DFT results

According to HSE06 + spin-orbit coupling, electrons in K2PdBr4 (space group P4/mmm) has a Seebeck coefficient at 300 K (doping 1e+18 per cm³) of -511 μV/K, a Seebeck coefficient at 300 K (doping 1e+19 per cm³) of -315 μV/K, a Seebeck coefficient at 300 K (doping 1e+20 per cm³) of -140 μV/K and a Seebeck coefficient at 300 K (doping 1e+21 per cm³) of -37 μV/K.
According to r2SCAN + spin-orbit coupling, electrons in CuZn2AlSe4 (space group I-42m) has a Seebeck coefficient at 300 K (doping 1e+18 per cm³) of -245 μV/K, a Seebeck coefficient at 300 K (doping 1e+19 per cm³) of -89 μV/K and a Seebeck coefficient at 300 K (doping 1e+20 per cm³) of -24 μV/K.